Calculated properties

PBEsol on r²SCAN geometries gives an In interstitial in N1 W1 (space group Pm-3m) (remark: not checked against measurements; it pushes an atom of W off its site) an E_sol(In) vs. bulk In of 4.13 eV.